Computed values

| Formula | Space group | Theory | Result |
|---|---|---|---|
| Bi2O7Ti2 | Ima2, no. 46 | r2SCAN shifted to the HSE06 gap+SOC | refractive index for 589 nm light polarised parallel to the a-axis 2.59; real part of the refractive index for E ∥ b at 589 nm 2.56; refractive index at 589 nm for light polarized along c 2.56 |
| F5NiZn | P2_1/c, no. 14 | r2SCAN+U shifted to the HSE06 gap | refractive index at 589 nm for light polarized along c 1.60; real part of the refractive index for E ∥ b at 589 nm 1.89; refractive index at 589 nm normal to the bc plane 1.91 |
| HKO4RaSi | P2_1, no. 4 | r2SCAN shifted to the HSE06 gap | refractive index at 589 nm normal to the ab plane 1.64; real part of the refractive index for E ∥ b at 589 nm 1.65; refractive index for 589 nm light polarised parallel to the a-axis 1.65 |
| C16H11NO | P-1, no. 2 | r2SCAN+rVV10 shifted to the HSE06 gap | refractive index at 589 nm in a direction 48° from the b axis 1.55; RI at 589 nm (vibration direction 44° from a) 1.69; principal refractive index at 589 nm (axis inclined 36° to c) 3.29 |
| BiBr6KTl2 | R3, no. 146 | r2SCAN shifted to the HSE06 gap+SOC | ordinary index no at 589 nm (E ⊥ c) 2.23; refractive index at 589 nm for light polarized along c 2.19 |
| KTbO2 | R-3m | r2SCAN shifted to the HSE06 gap | ordinary index no at 589 nm (E ⊥ c) 1.87; refractive index at 589 nm for light polarized along c 1.79 |
| As2Ir2TiZr | Pm, no. 6 | r2SCAN shifted to the HSE06 gap | refractive index at 589 nm for light polarized along c 4.62; real part of the refractive index for E ∥ b at 589 nm 4.63; refractive index at 589 nm normal to the bc plane 4.66 |
| Pr2Mn2O3Se2 | I4/mmm | r2SCAN shifted to the HSE06 gap | ordinary index no at 589 nm (E ⊥ c) 2.53; refractive index at 589 nm for light polarized along c 2.40 |
| AcGeO6Sb | P-31c, no. 163 | r2SCAN shifted to the HSE06 gap | ordinary index no at 589 nm (E ⊥ c) 1.88; refractive index at 589 nm for light polarized along c 1.86 |
| Ag2F8HgTc | P2/m, no. 10 | r2SCAN shifted to the HSE06 gap | RI at 589 nm (vibration direction 41° from a) 1.68; real part of the refractive index for E ∥ b at 589 nm 1.74; principal refractive index at 589 nm (axis inclined 44° to c) 1.82 |
| F5SrYb | C2/c, no. 15 | r2SCAN shifted to the HSE06 gap | RI at 589 nm (vibration direction 41° from a) 1.46; principal refractive index at 589 nm (axis inclined 44° to c) 1.47; real part of the refractive index for E ∥ b at 589 nm 1.48 |
| AlO4RbTi | Pna2_1, no. 33 | r2SCAN shifted to the HSE06 gap | refractive index for 589 nm light polarised parallel to the a-axis 1.71; real part of the refractive index for E ∥ b at 589 nm 1.70; refractive index at 589 nm for light polarized along c 1.71 |
| BiKLi6O6 | R-3m, no. 166 | r2SCAN shifted to the HSE06 gap | ordinary index no at 589 nm (E ⊥ c) 1.89; refractive index at 589 nm for light polarized along c 1.86 |
| Sr2ScGaS5 | Cmc21 | r2SCAN shifted to the HSE06 gap | refractive index for 589 nm light polarised parallel to the a-axis 2.46; real part of the refractive index for E ∥ b at 589 nm 2.40; refractive index at 589 nm for light polarized along c 2.41 |
| C11H19N4O4P | P-1, no. 2 | r2SCAN+rVV10 shifted to the HSE06 gap | principal refractive index at 589 nm (axis inclined 57° to c) 1.64; principal refractive index at 589 nm (axis inclined 38° to c) 1.65; refractive index at 589 nm in a direction 42° from the b axis 1.75 |
| CeNa2O4Y | P2/m, no. 10 | r2SCAN+U shifted to the HSE06 gap | refractive index at 589 nm normal to the bc plane 1.79; refractive index at 589 nm for light polarized along c 1.91; real part of the refractive index for E ∥ b at 589 nm 1.92 |
| Br8Na3NiTl3 | R-3m, no. 166 | r2SCAN+U+rVV10 shifted to the HSE06 gap | ordinary index no at 589 nm (E ⊥ c) 1.94; refractive index at 589 nm for light polarized along c 2.05 |
| C12H17IO3 | P21 | r2SCAN+rVV10 shifted to the HSE06 gap | 589 nm index of refraction with vibration direction approximately normal to (100) 1.64; real part of the refractive index for E ∥ b at 589 nm 1.67; principal refractive index at 589 nm (axis inclined 7° to c) 1.78 |
| Fe2Li3O6Rh | C2/m, no. 12 | r2SCAN+U shifted to the HSE06 gap | refractive index at 589 nm normal to the ab plane 2.12; refractive index for 589 nm light polarised parallel to the a-axis 2.50; real part of the refractive index for E ∥ b at 589 nm 2.50 |
| BaZnGeO4 | P63 | r2SCAN shifted to the HSE06 gap | ordinary index no at 589 nm (E ⊥ c) 1.78; refractive index at 589 nm for light polarized along c 1.76 |
| MgMo2O7 | P21 | r2SCAN shifted to the HSE06 gap | principal refractive index at 589 nm (axis inclined 45° to c) 1.91; RI at 589 nm (vibration direction 32° from a) 1.95; real part of the refractive index for E ∥ b at 589 nm 1.96 |
| Cl9CsMn3Rb2 | R-3m, no. 166 | r2SCAN+U+rVV10 shifted to the HSE06 gap | ordinary index no at 589 nm (E ⊥ c) 1.76; refractive index at 589 nm for light polarized along c 1.77 |
| CdO8SrTc2 | I-4, no. 82 | r2SCAN shifted to the HSE06 gap | ordinary index no at 589 nm (E ⊥ c) 2.73; refractive index at 589 nm for light polarized along c 2.31 |
| AgCl4CuLi | Imma, no. 74 | r2SCAN shifted to the HSE06 gap | refractive index for 589 nm light polarised parallel to the a-axis 2.64; real part of the refractive index for E ∥ b at 589 nm 2.30; refractive index at 589 nm for light polarized along c 2.53 |